PBEsol gives AgCuAl₃ in P3m1 a unit cell dimension a of 4.229 Å, a cell length c of 15.50 Å, a mass density of 5.237 g/cm^3, a ⟨dNN⟩ of 2.501 Å, a shortest Al nearest-neighbour distance of 2.430 Å and a longest Al–neighbour distance in the first coordination sphere of 3.228 Å.